According to ωB97M-V/SMD//B3LYP-D4 with no outer waters and a literature proton hydration energy, the electrode reaction [TiF6]²⁻ + e⁻ ⇄ [TiF6]³⁻ (aqueous) (remark: this method missed its lab check; the method's mean absolute error on like measurements is 0.49 V) has a standard electrode potential relative to the standard hydrogen electrode (SHE) of -1.43 V.
At the ωB97M-V/C-PCM//B3LYP-D4 with no outer waters and a literature proton hydration energy level, the single-electron reduction of neutral [Cu(H3SiO4)2(H2O)4] to [Cu(H3SiO4)2]⁻ with dissociation of 4 H2O (aq) (ligand, in any protonation state: silicate) (remark: the same calculation in ωB97M-V/SMD missed its lab check) shows a standard electrode potential relative to the standard hydrogen electrode (SHE) of 0.53 V.
According to ωB97M-V/SMD//B3LYP-D4 with 12 explicit outer waters, the aqueous half-reaction [AsO2(HPO4)(OH)]²⁻ + 2 H⁺ + 2 e⁻ ⇌ [As(PO4)(OH)2]²⁻ + H2O (ligand, in any protonation state: phosphate) (remark: the method's mean absolute error on like measurements is 0.19 V) has a standard electrode potential relative to the standard hydrogen electrode (SHE) of 0.43 V.
At the r2SCAN-D4/SMD//B3LYP-D4 with 12 explicit outer waters level, the aqueous half-reaction [Co(C5H7O2)(H2O)4]²⁺ + e⁻ ⇌ [Co(C5H7O2)(H2O)4]⁺ (ligand, in any protonation state: acetylacetonate) (remark: the method's mean absolute error on like measurements is 0.30 V) shows a standard electrode potential relative to the standard hydrogen electrode (SHE) of 0.49 V.
According to ωB97M-V/C-PCM//B3LYP-D4 with no outer waters, the aqueous half-reaction [GeCl(OH)3] + 2 H⁺ + 2 e⁻ ⇌ [GeCl(OH)(H2O)2] (remark: the same calculation in ωB97M-V/SMD missed its lab check) has a standard electrode potential relative to the standard hydrogen electrode (SHE) of -0.21 V.
At the LC-ωPBE-D3(BJ)/SMD//B3LYP-D4 with no outer waters and a literature proton hydration energy level, the aqueous [WOF4(H2O)]⁻/[WF4(OH)2]²⁻ couple (remark: the same calculation in ωB97M-V/SMD missed its lab check; the method's mean absolute error on like measurements is 0.44 V) shows a standard electrode potential relative to the standard hydrogen electrode (SHE) of -1.29 V.
At the ωB97M-V/SMD//B3LYP-D4 with 12 explicit outer waters level, the single-electron reduction of neutral [Cu(C4H4O4)(H2O)5] to [Cu(C4H4O4)(H2O)2]⁻ with dissociation of 3 H2O (aq) (ligand, in any protonation state: succinate) (remark: the method's mean absolute error on like measurements is 0.19 V) shows a standard electrode potential relative to the standard hydrogen electrode (SHE) of 0.05 V.
According to DLPNO-CCSD(T)/CBS//B3LYP-D4 plus ωB97M-V/SMD solvation with no outer waters and a literature proton hydration energy, the 2-electron reduction of [GeF2(OH)2(H2O)2] to [GeOF2]²⁻ in water with release of 3 H2O (remark: the same calculation in ωB97M-V/SMD missed its lab check; the method's mean absolute error on like measurements is 0.29 V) has a standard electrode potential relative to the standard hydrogen electrode (SHE) of -0.72 V.
At the PBE0-D3(BJ)/SMD//B3LYP-D4 with no outer waters and a literature proton hydration energy level, the aqueous half-reaction [NiF(H2O)5]²⁺ + e⁻ ⇌ [NiF(H2O)5]⁺ (remark: the same calculation in ωB97M-V/SMD missed its lab check; the method's mean absolute error on like measurements is 0.38 V) shows a standard electrode potential relative to the standard hydrogen electrode (SHE) of 2.94 V.
According to PBE0-D3(BJ)/SMD//B3LYP-D4 with no outer waters and a literature proton hydration energy, the [TiF(OH)(H2O)4]²⁺/[TiF(OH)(H2O)4]⁺ redox pair in water (remark: the same calculation in ωB97M-V/SMD missed its lab check; the method's mean absolute error on like measurements is 0.38 V) has a standard electrode potential relative to the standard hydrogen electrode (SHE) of 0.39 V.
According to ωB97M-V/SMD//B3LYP-D4 with 12 explicit outer waters, the aqueous redox couple [VOF4(H2O)]⁻/[VF4(OH)(H2O)]⁻, written as [VOF4(H2O)]⁻ + H⁺ + e⁻ ⇌ [VF4(OH)(H2O)]⁻ (remark: the method's mean absolute error on like measurements is 0.19 V) has a standard electrode potential relative to the standard hydrogen electrode (SHE) of 0.90 V.
According to r2SCAN-D4/SMD//B3LYP-D4 with no outer waters and a literature proton hydration energy, the aqueous half-reaction [Cu(C6H6NO6)(H2O)2]⁻ + e⁻ ⇌ [Cu(C6H6NO6)(H2O)]²⁻ + H2O (ligand, in any protonation state: nitrilotriacetate) (remark: the same calculation in ωB97M-V/SMD missed its lab check; the method's mean absolute error on like measurements is 0.26 V) has a standard electrode potential relative to the standard hydrogen electrode (SHE) of -0.72 V.
According to PBE0-D3(BJ)/SMD//B3LYP-D4 with 12 explicit outer waters, the aqueous [WO2F2(OH)(H2O)]⁻/[WOF2(OH)3]²⁻ couple (remark: the method's mean absolute error on like measurements is 0.19 V) has a standard electrode potential relative to the standard hydrogen electrode (SHE) of -0.79 V.
At the ωB97M-V/SMD//B3LYP-D4 with no outer waters level, the aqueous half-reaction [TeOF2(OH)3]⁻ + 2 H⁺ + 2 e⁻ ⇌ [TeF2(OH)3]⁻ + H2O (remark: this method missed its lab check; the method's mean absolute error on like measurements is 0.49 V) shows a standard electrode potential relative to the standard hydrogen electrode (SHE) of 1.06 V.
At the r2SCAN-D4/SMD//B3LYP-D4 with no outer waters and a literature proton hydration energy level, the [WOCl(OH)2(H2O)2]/[WCl(OH)4(H2O)]⁻ half-cell couple (aq) (remark: the same calculation in ωB97M-V/SMD missed its lab check; the method's mean absolute error on like measurements is 0.26 V) shows a standard electrode potential relative to the standard hydrogen electrode (SHE) of -1.27 V.
At the ωB97M-V/SMD//B3LYP-D4 with 12 explicit outer waters level, the 1e⁻/1H⁺ reduction of [VO2F2(OH)]²⁻ to [VOF2(OH)2]²⁻ in water (remark: the method's mean absolute error on like measurements is 0.19 V) shows a standard electrode potential relative to the standard hydrogen electrode (SHE) of 1.02 V.